Calculated properties

Crystal  Symmetry  Case  Functional  Remark  Result
the reaction Rh(C2H4)2(acac)* → Rh(C2H4)(acac)* + C2H4* on Rh(111) precovered with 10.2 H per nm²  -  1.57 nm² cell, acac: acetylacetonate  rev-vdW-DF2  DFT didn't follow the whole path  TS Rh···C distance (bond cleavage) 2.81 angstrom; magnitude of the TS imaginary frequency with the slab atoms held fixed 96 cm⁻¹; q_ads(TS), net Bader charge 0.14 e; ZPVE correction to the forward barrier height -0.06 eV
silicon-I  -  substitutional gold neighboring substitutional boron, most stable configuration of each charge state  DFT-r2SCAN  the spin is unsure  trap level Et − Ev (0/1+) 0.11 eV; ∂(ε(+1/0) − E_VBM)/∂P -5 meV/GPa; rate of change with pressure of EC − ET for the (+1/0) level -12 meV/GPa
AlN(0001):F (3 F per 4 top Al) + 2.0 HF nm⁻²  -  cell area 1.00 nm²  HSE06//r2SCAN+rVV10  a rebuilt layer, which a real surface needn't reach; the polar slab has an unscreened field  ΔV_vac relative to the unmodified surface, referenced to the bulk-like potential in the slab interior 0.13 eV
alpha-SnO  P4/nmm  In on Sn's site next to N on O's site, charge 0, Cs symmetry, atom: the defect's N, with 3 Sn and 1 In as neighbours  DFT-r2SCAN  -  highest local vibrational mode (LVM) frequency with only this atom allowed to move 541 cm⁻¹; middle principal Einstein frequency of the atom with the rest of the lattice held fixed 529 cm⁻¹; Einstein-oscillator wavenumber ν̃_E for one atom vibrating along its axis of smallest force constant in an otherwise rigid lattice 434 cm⁻¹